Formula  Symmetry  Theory  Result
CuScAs2O7  C2  DFT-r2SCAN  shear elastic modulus 38.0 GPa; elastic modulus (E) 103 GPa; Poisson's ratio ν 0.35; crystal density 4.43 g cm⁻³; modulus of hydrostatic compression 112 GPa; universal anisotropic index 0.95
CsGdS2  R-3m  r2SCAN+rVV10  electron mass m* in the basal (ab) plane 0.50 m₀; effective mass of electrons along the crystallographic c axis 0.61 m₀
YAu6Al  C2/m  DFT-r2SCAN  Y 4d orbital occupancy per atom 2.3; occupied Y 4d band center relative to the Fermi level -3.36 eV; Au 5d orbital occupancy per atom 9.7; occupied Au 5d band center relative to the Fermi level -4.82 eV; Al 3p orbital occupancy per atom 2.5; occupied Al 3p band center relative to the Fermi level -4.27 eV
La2YNi2B2N3  I4/mmm  DFT-r2SCAN  B-site Vzz -1.44 ×10²¹ V/m²; (Vxx − Vyy)/Vzz at the B site 0.00; magnitude of the B quadrupole coupling constant 1.41 MHz; highest B NQR frequency 0.705 MHz